Simulation summary

A C atom (bonded to 2 H, C and Al; one of 3 alike) of intact adsorbed AlEt3 on amorphous SiO2 with 4.1 Si-CH3 per nm² (coverage 0.69 per nm²) was studied in PBEsol ΔSCF on r2SCAN+rVV10 geometries (remark: its lab check passed, but had no case like this; one small patch, and a learned potential made the glass; at best metastable, as a reacted form is lower), where its C 1s binding energy (referenced to the vacuum level of the adsorbate-free surface, calibrated to one measured line) equals 287.73 eV.
Within HSE06 ΔSCF on r2SCAN+rVV10 geometries, a C atom (in C2H7GaN; bonded to 2 H, C and Ga) of the adsorbed product of the step N-GaEt2* + NH3 → N-GaEt(NH2)* + C2H6 (earlier: GaEt3 binds at N-H and loses Et as C2H6) on β-Si$_3$N$_4$(0001) (6.0 NH$_2$/nm², 6.0 NH/nm²) (surface coverage 0.67 nm⁻²) (remark: its lab check passed, but had no case like this; the product may have lower forms) is found to have a C 1s binding energy (referenced to the vacuum level of the adsorbate-free surface, calibrated to one measured line) of 287.97 eV.
A C atom (bonded to N and 3 C) of intact adsorbed tBuNH2 on pristine ruthenium (0001) substrate (surface coverage 0.99 nm⁻²) was studied in r2SCAN ΔSCF on r2SCAN+rVV10 geometries (remark: its lab check passed, but had no case like this), where its C 1s BE (vs. E$_F$, one-point calibration to experiment) equals 286.40 eV.
A C atom (in C11H24N3Zr; bonded to 3 H and N; C-N 1.47 Å; one of 4 alike) of reacted ZrCp(NMe2)3 (turned into C11H24N3Zr (with H from the slab, on O)) on (OH + H)/Si(100)-(2×1) (one pair per dimer, all OH on one side of the row) (surface coverage 0.85 nm⁻²) was studied in PBEsol ΔSCF on r2SCAN+rVV10 geometries (remark: its lab check passed, but had no case like this; other products may be lower), where its C 1s binding energy (referenced to the vacuum level of the adsorbate-free surface, calibrated to one measured line) equals 290.27 eV.
A C atom (bonded to 3 H and C) of intact adsorbed EtSH on fluorinated m-HfO$_2$($\bar{1}$11) at a coverage of 18.3 F atoms nm⁻² (surface coverage 0.76 nm⁻²) was studied in PBEsol ΔSCF on r2SCAN+rVV10 geometries (remark: its lab check passed, but had no case like this; the surface is metastable, as it has a lower form; a bond of the surface opens), where its C 1s binding energy (referenced to the vacuum level of the adsorbate-free surface, calibrated to one measured line) equals 291.01 eV.
Within r2SCAN ΔSCF on r2SCAN+rVV10 geometries, a C atom (in C4O4W; bonded to O and W, and to 3 Mo of the surface; one of 3 alike) of the adsorbed product of the step W(CO)5* → W(CO)4* + CO* (earlier: W(CO)6 dissociates at its bond to CO) on bare Mo(110) (coverage 0.89 per nm²) (remark: its lab check passed, but had no case like this; the product may have lower forms) is found to have a C 1s BE (vs. E$_F$, one-point calibration to experiment) of 284.57 eV.
A C atom (in C9H17N2Zr; bonded to H, 2 C and Zr; one of 5 alike) of reacted ZrCp(NMe2)3 (split into C9H17N2Zr (on Ir) and C2H6N (on Ir)) on pristine iridium (111) substrate (surface coverage 0.98 nm⁻²) was studied in PBEsol ΔSCF on r2SCAN+rVV10 geometries (remark: its lab check passed, but had no case like this; other products may be lower; a charge-transfer final state, so the main line may lie higher), where its C 1s BE (vs. E$_F$, one-point calibration to experiment) equals 284.70 eV.
A C atom (in C9H24HfN3; bonded to 3 H and N; one of 3 alike) of the adsorbed product of the step Hf(NEtMe)4 → Hf(NEtMe)3* + NEtMe* on clean (0001) face of Al$_2$O$_3$ in the alpha phase (surface coverage 0.73 nm⁻²) was studied in HSE06 ΔSCF on r2SCAN+rVV10 geometries (remark: its lab check passed, but had no case like this; the product may have lower forms), where its C 1s binding energy (referenced to the vacuum level of the adsorbate-free surface, calibrated to one measured line) equals 290.44 eV.
A C atom (in C4H10Al; bonded to 2 H, C and Al; C-C 1.54 Å, C-Al 2.01 Å) of reacted AlEt3 (split into C4H10Al (on O) and C2H5 (on Ga)) on amorphous InGaZnO4 with 6.9 OH per nm² (coverage 0.86 per nm²) was studied in PBEsol ΔSCF on r2SCAN+rVV10 geometries (remark: its lab check passed, but had no case like this; one small patch, and a learned potential made the glass; the surface is metastable, as it has a lower form; other products may be lower), where its C 1s binding energy (referenced to the vacuum level of the adsorbate-free surface, calibrated to one measured line) equals 288.37 eV.
Within r2SCAN ΔSCF on r2SCAN+rVV10 geometries, a C atom (bonded to 3 H and Ga) of intact adsorbed GaMe3 on bare RuAl (110) substrate (surface coverage 1.00 nm⁻²) (remark: its lab check passed, but had no case like this; at best metastable, as a reacted form is lower) is found to have a C 1s BE (vs. E$_F$, one-point calibration to experiment) of 283.21 eV.
A C atom (bonded to 3 H and Si; one of 2 alike) of gaseous dichlorodimethylsilane (SiMe2Cl2) (isolated molecule) was studied in HSE06 ΔSCF on r2SCAN+rVV10 geometries, where its C 1s BE (vs. E$_{vac}$, one-point calibration to experiment) equals 290.55 eV and its XPS chemical shift of C 1s vs. C bonded to 4 H in CH$_4$(g) equals -0.29 eV.